{"compound": "orthorhombic WB", "method": "r²SCAN", "Drude plasma energy ħΩ_p [eV]": 7.45, "√⟨v_F²⟩ [×10⁵ m/s]": 7.62, "ρ0 × λ [×10⁻¹⁶ Ω m²]": 7.22, "ωp,min [eV]": 6.55, "max. plasma freq. [eV]": 8.28, "electrical resistivity times electron mean free path (ρ·λ) for transport along the best axis [×10⁻¹⁶ Ω m²]": 5.68}
{"compound": "MgCoP", "space_group": "P4/nmm", "method": "r²SCAN", "volume-specific absorption cross-section σ_abs/V of a small sphere in H₂O (400–700 nm) [μm²/μm³]": 18, "volume-specific absorption cross-section σ_abs/V of a small sphere in H₂O (700–1350 nm) [μm²/μm³]": 10}